Computed values

When FrLuS2 (space group P63/mmc) is calculated with HSE12, the computed electronic band gap is 3.30 eV. We ran DFT-HSE06 on PtPd3P(110) surface (space group C2/m) (10.6 Å film) and found that its computed electronic band gap is 0.00 eV. We ran DFT-PBEsol on Zn3HgS3Se (space group Amm2) and found that its computed electronic band gap is 0.94 eV. We ran HSE12s on Y3PtPd2In3(10-10) surface (space group P-62m) (19.7 Å film) and found that its computed electronic band gap is 0.00 eV. When the (100) surface of Rh2Pt (space group Pnma) (10.8 Å film) is calculated with DFT-HSE06, the computed electronic band gap is 0.00 eV. When In4Sb4Se3S (space group Cm) is calculated with HSE06+D3, the computed electronic band gap is 1.45 eV. We ran WC on Rb2SrZn2S4 (space group C2/m) and found that its computed electronic band gap is 2.07 eV. We ran r²SCAN+D3(BJ) on Zr3S2Se4 (space group R3) and found that its computed electronic band gap is 0.81 eV. We ran DFT-PBEsol on Mg4IrPtAl2(11-20) surface (space group P-6m2) (8.6 Å film) and found that its computed electronic band gap is 0.00 eV. We ran DFT-HSE06 on SnGe4Se4Te(11-20) surface (space group R3m) (6.0 Å film) and found that its computed electronic band gap is 1.15 eV. We ran DFT-r2SCAN on trirutile-type lithium hexafluorogermanate(100) surface (9.2 Å film) and found that its computed electronic band gap is 4.02 eV. We ran DFT-HSE06 on Sn3Ge2SiC2 (space group Pm) and found that its computed electronic band gap is 0.00 eV. When La6AgGa(100) surface (space group I4/mmm) (5.3 Å film) is calculated with DFT-HSE06, the computed electronic band gap is 0.00 eV. We ran optB88-vdW on VW2CN2(11-20) surface (space group P-6m2) (8.5 Å film) and found that its computed electronic band gap is 0.00 eV. When Al4P2AsSb (space group P3m1) is calculated with DFT-r2SCAN, the computed electronic band gap is 0.75 eV. We ran HISS+SOC on a (110) film of YSi2 (about 8 Å thick) and found that its computed electronic band gap is 0.00 eV. When Sc3NiGa3Ge2 (space group P-62m) is calculated with DFT-HSE06, the computed electronic band gap is 0.00 eV. When Hf3Zr3FeSe2 (space group P31m) is calculated with HSEsol, the computed electronic band gap is 0.00 eV. We ran HISS+SOC on the (100) surface of Cu2InGaSe2Te2 (space group C2) (11.8 Å film) and found that its computed electronic band gap is 1.97 eV. When Ga4AlAsSb4(010) surface (space group Cm) (4.3 Å film) is calculated with DFT-HSE06, the computed electronic band gap is 1.73 eV. When Au6Sn3Bi (space group Cmc21) is calculated with HISS, the computed electronic band gap is 0.00 eV. We ran HSE12s on Pt2Ag3 (space group R-3m) and found that its computed electronic band gap is 0.00 eV. When YCo2BGe(100) surface (space group I4mm) (7.4 Å film) is calculated with HSE12, the computed electronic band gap is 0.00 eV. When AlB2-type scandium diboride(10-11) surface (17.1 Å film) is calculated with DFT-HSE06, the computed electronic band gap is 0.00 eV. As measured, bulk ScB2 (P6/mmm) has a band gap of 0 eV (a metal, no gap).